Calculated properties

| crystal | space group | system | theory | result |
|---|---|---|---|---|
| alpha2-Ti3Ga | - | +1.5% biaxial strain parallel to (0001), zero out-of-plane strain | r2SCAN meta-GGA | strain energy 6.489 meV/atom; average in-plane stress (σ_xx + σ_yy)/2 (tensile > 0) 4.153 GPa |
| HfGeSi2O8 | Cmm2 | - | SevenNet-0+D3(BJ) (machine-learned potential) | average volume per atom 9.5 Å³/atom |